Formula, Space group, Case, Method, Remark, Result
monoclinic La2AgPtO6, C2/m, -, hybrid DFT (HSE06), -, electronic permittivity 6.92; refractive index 2.63; birefringence 0.584; reflectance below the gap 0.202; electronic polarisability 21.9 Å³ per formula unit
orthorhombic Sr2SnSe3F2, Pnma, -, DFT (r2SCAN), -, formation energy -2.35 eV/atom
rhombohedral BCAO, R-3, absolute temperature 300 K, r2SCAN+U, -, lattice thermal conductivity within one 100 nm grain (a) 3.0 W/(m K); lattice thermal conductivity within one 100 nm grain (b) 3.0 W/(m K); lattice thermal conductivity within one 100 nm grain (c) 1.3 W/(m K)
MgMnGe2O6, C2/c, at 600 K, r2SCAN+U, -, cubic forces at classical thermal displacements percent of harmonic 22; four phonon percent of heat carrying phonons scattering 8; tunnelling percent of conductivity 16
hexagonal Zr6GaBi2, P-62m, -, PBEsol with spin–orbit coupling, -, plasma energy (a) 1.4 eV; plasma energy (c) 2.9 eV
hexagonal BaZn3ScGaO7, P63mc, -, DFT (r2SCAN), signs depend on the cell's orientation, piezoelectric strain coefficient (d15) -23.0 pC/N; piezoelectric strain coefficient (d31) -4.0 pC/N; piezoelectric strain coefficient (d33) 6.6 pC/N
orthorhombic RbBe2B2O4(BO3), Pmn21, -, DFT (r2SCAN), -, powder d 0.29 pm/V; largest d with pump and harmonic polarised alike 0.61 pm/V; Miller ratio 0.102 pm/V
rhombohedral CoPdF6, R-3, absolute temperature 600 K, r2SCAN+U, -, frequency below which heat is carried in 100 nm grains (50%) 74 cm-1; frequency below which heat is carried in 100 nm grains (90%) 185 cm-1
MgInAlF6, P312, -, DFT (r2SCAN), -, mean static permittivity 11.7; mean polar phonon 31 meV; mean phonon 38 meV
orthorhombic ScTaCo2Sb2, Pmn21, valence-band holes, HSE06 with spin–orbit coupling, -, Seebeck coefficient at 600 K (doping 1e+18 per cm³) 623 μV/K; Seebeck coefficient at 600 K (doping 1e+19 per cm³) 426 μV/K; Seebeck coefficient at 600 K (doping 1e+20 per cm³) 237 μV/K; Seebeck coefficient at 600 K (doping 1e+21 per cm³) 122 μV/K
orthorhombic BaGa4O7, Pmn21, absolute temperature 300 K, DFT (r2SCAN), -, median free path (heat carriers) 5.3 nm; median speed (heat carriers) 1.9 km/s; median lifetime (heat carriers) 3.3 ps
monoclinic CoHC5O4, C2/m, -, DFT (r2SCAN), has imaginary modes; without LO-TO splitting, highest zone-center phonon 3219 cm-1
Ba3ZnIrO6, C2/c, -, DFT (r2SCAN), "In frozen waves, with the same functional and other k-points, the mode nearest to the one at 584 cm⁻¹ lies at 546, so that frequency is doubtful", highest mode slope 5.3 cm-1/GPa; highest mode Gruneisen parameter 0.82; least Gruneisen parameter of modes from 50 cm-1 -5.2; bulk modulus 95 GPa
K2AgVS4, Fddd, holes, r2SCAN with spin–orbit coupling, -, Seebeck coefficient at 600 K (doping 1e+18 per cm³) 692 μV/K; Seebeck coefficient at 600 K (doping 1e+19 per cm³) 494 μV/K; Seebeck coefficient at 600 K (doping 1e+20 per cm³) 299 μV/K; Seebeck coefficient at 600 K (doping 1e+21 per cm³) 130 μV/K
monoclinic Mg2MnIn3S8, C2/m, -, DFT (r2SCAN), -, rms displacement along one axis at 0 K (Mg) 0.058 Å; rms displacement along one axis at 0 K (Mn) 0.048 Å; rms displacement along one axis at 0 K (In) 0.041 Å; rms displacement along one axis at 0 K (S) 0.052 Å
cubic Pd3Bi2S2, I213, valence-band holes, r2SCAN with spin–orbit coupling, "The undoped crystal's own electrons and holes change the coefficient by 10 μV/K or more up to 10²¹ per cm³ at 300 K, up to 10²¹ at 600 K and up to 10²¹ at 900 K, and the second set's often at heavier doping and lower temperature too. Those values, of which some even have their sign reversed, hang on the overlap, and on giving electrons and holes the same relaxation time. r2SCAN can close a real gap", Seebeck coefficient at 900 K (doping 1e+18 per cm³) -5 μV/K; Seebeck coefficient at 900 K (doping 1e+19 per cm³) -5 μV/K; Seebeck coefficient at 900 K (doping 1e+20 per cm³) -4 μV/K; Seebeck coefficient at 900 K (doping 1e+21 per cm³) -2 μV/K